Computed values

- CuPd(110) on Ta2O5(110) (B-type pentoxide structure): r2SCAN+rVV10 equilibrium interfacial distance d0 2.00 angstrom
- Ta(110)/Ta3N5(011) interface: r2SCAN+rVV10 equilibrium interfacial distance d0 1.10 angstrom
- Pt3Sn(111)/MgO(001) interface: r2SCAN+rVV10 equilibrium interfacial distance d0 2.58 angstrom
- Fe(110) on NaCl(001) (rock salt structure): r2SCAN+rVV10 equilibrium interfacial distance d0 2.79 angstrom
- Li(110) on SiC(11−20) (4H structure): r2SCAN+rVV10 equilibrium interfacial distance d0 1.42 angstrom
- Mo(110)/LiTaO3(10−10) interface: r2SCAN+rVV10 equilibrium interfacial distance d0 1.55 angstrom
- Pd(111)/ε-TaN-structured TaN(10−11) interface: r2SCAN+rVV10 equilibrium interfacial distance d0 1.69 angstrom
- Rh(111)/BaWO4(001) interface: r2SCAN+rVV10 equilibrium interfacial distance d0 2.13 angstrom
- Au(111) on NaF(110) (rock salt structure): r2SCAN+rVV10 equilibrium interfacial distance d0 2.67 angstrom
- Ir(111)/SrHfO3(001) interface: r2SCAN+rVV10 equilibrium interfacial distance d0 2.02 angstrom
- Ru(0001)/CaTiO3(001) interface: r2SCAN+rVV10 equilibrium interfacial distance d0 1.62 angstrom
- CoAl(110)/Si2N2O(110) interface: r2SCAN+rVV10 equilibrium interfacial distance d0 1.85 angstrom